{"compound": "trigonal PbTa2O6", "space_group": "P-31m", "method": "DFT-HSE06", "energy of formation [eV/atom]": -2.6}
{"compound": "NH4BF4", "space_group": "F-43m", "method": "r2SCAN+rVV10", "energy of formation [eV/atom]": -1.9}
{"compound": "rhombohedral Lu2O3", "space_group": "R-3c", "method": "DFT-r2SCAN", "energy of formation [eV/atom]": -3.8, "experiment": "Lu2O3 (C-type cubic (bixbyite), Ia-3): formation enthalpy = -1880 kJ/mol (298 K)"}
{"compound": "monoclinic MoO3", "space_group": "P21", "method": "HSE06+D3", "energy of formation [eV/atom]": -1.8, "experiment": "MoO3 (Pnma): formation enthalpy = -176.5 kcal/mol (291 K)"}
{"compound": "monoclinic CsHgAlTe3", "space_group": "C2/m", "method": "r2SCAN+rVV10", "energy of formation [eV/atom]": -0.7}
{"compound": "ScMgZr2", "space_group": "P3m1", "method": "DFT-r2SCAN", "energy of formation [eV/atom]": 0.1}
{"compound": "orthorhombic TiSb2O5", "space_group": "Pbcn", "method": "DFT-r2SCAN", "energy of formation [eV/atom]": -2.0}
{"compound": "orthorhombic SrGa2HBr5", "space_group": "P212121", "method": "DFT-r2SCAN", "energy of formation [eV/atom]": -1.2}
{"compound": "tetragonal BaGa3Al", "space_group": "I-4m2", "method": "DFT-r2SCAN", "energy of formation [eV/atom]": -0.5}
{"compound": "hexagonal SrHI", "space_group": "P-6m2", "method": "r2SCAN+rVV10", "energy of formation [eV/atom]": -1.3}
{"compound": "orthorhombic K2ZrS3", "space_group": "Cmcm", "system": "treated as non-magnetic", "method": "DFT-r2SCAN", "energy of formation [eV/atom]": -1.7}
{"compound": "LiMoO3(OH)·H2O", "space_group": "P21", "method": "r2SCAN+rVV10", "energy of formation [eV/atom]": -1.7}
{"compound": "hexagonal KTaSe2", "space_group": "P-6m2", "method": "DFT-HSE06", "energy of formation [eV/atom]": -1.1}
{"compound": "monoclinic LaBiGeO5", "space_group": "Cc", "method": "DFT-r2SCAN", "energy of formation [eV/atom]": -2.3}
{"compound": "orthorhombic OsSbP", "space_group": "Pmn21", "method": "DFT-r2SCAN", "energy of formation [eV/atom]": -0.3}
{"compound": "ScIrGe", "space_group": "P-62m", "method": "r2SCAN+rVV10", "energy of formation [eV/atom]": -1.0}
{"compound": "Lu2RhIr", "space_group": "Fm-3m", "method": "DFT-r2SCAN", "energy of formation [eV/atom]": -1.0}
{"compound": "orthorhombic LiZrIn2", "space_group": "Cmmm", "method": "DFT-r2SCAN", "energy of formation [eV/atom]": -0.4}
{"compound": "tetragonal Ni8Bi8SI", "space_group": "P4", "method": "r2SCAN+rVV10", "energy of formation [eV/atom]": -0.1}
{"compound": "hexagonal Th4Si3Te2", "space_group": "P-6m2", "method": "DFT-r2SCAN", "energy of formation [eV/atom]": -1.0}
{"compound": "rhombohedral LiF", "space_group": "R3m", "method": "DFT-r2SCAN", "energy of formation [eV/atom]": -3.1, "experiment": "LiF (Fm-3m): formation enthalpy = -612 kJ/mol (standard enthalpy)"}
{"compound": "tetragonal NaHoTiO4", "space_group": "P-421m", "method": "DFT-r2SCAN", "energy of formation [eV/atom]": -3.3}
{"compound": "orthorhombic ThO(CO3)", "space_group": "Amm2", "method": "DFT-HSE06", "energy of formation [eV/atom]": -2.7}
{"compound": "Bi7Ni2Fe3O18", "space_group": "P3", "method": "r2SCAN+U", "energy of formation [eV/atom]": -1.4}